Simulation summary

Task: estimate the DD-r2SCAN result for a zinc atom occupying a germanium lattice site in argutite (germanium dioxide) (charge-state-specific ground-state geometry) (remark: the supercell may bias an open shell's anisotropy; not checked against measurements).
Answer: linear strain dependence of the formation energy under in-plane biaxial tension on (001), defect charge -1, Fermi level pinned at the valence band edge -151 meV/% and ∂E_form/∂ε for [100] uniaxial loading with free lateral relaxation, tensile strain positive, charge -1, Fermi energy at the VBM -40 meV/%

Q: What does LAK + Landauer transport give for O impurity at an interstitial site in the Σ75 asymmetric GB of fcc Ir, θ = 52.2°, (3 -4 0)/(2 -11 10) (ML-potential energy ranking 16 of 132 (1 = lowest energy), solute loading 0.9 atoms per nm²) (remark: the same calculation in r2SCAN missed its lab check on pure metals' clean boundaries)?
A: The ΔγGB (specific resistance change from the clean GB) is 0.026 fΩ m², the specific resistance is 0.642 fΩ m², the mean electron reflection probability for incidence from the (3 -4 0) grain is 56.4 %, the mean electron reflection probability for incidence from the (2 -11 10) grain is 55.7 % and the Landauer G/A is 0.8738 ×10¹⁵ S/m².

Q: What does r2SCAN+rVV10 give for the ligand transfer F* + TiCl4 → Cl* + TiFCl3, which hands Cl to a top Hf atom (originally bonded to 5 F and 3 O) on fluorinated monoclinic HfO2(-111), with 18.3 F per nm² (1.31 nm² cell) (remark: the ligand ends on another atom; the starting site has a lower form; the surface is metastable, as it has a lower form)?
A: The ZPE correction to the reaction energy (separated reactants → separated products) is 0.00 eV.

Task: estimate the PBE0-D3(BJ)//ωB97X-D3(BJ) result for the gas-phase dissociative ionization e⁻ + CFClI → CFCl⁺ + I + 2 e⁻ (remark: not checked against measurements).
Answer: minimum energy thermochemically required for the reaction at 0 K 11.43 eV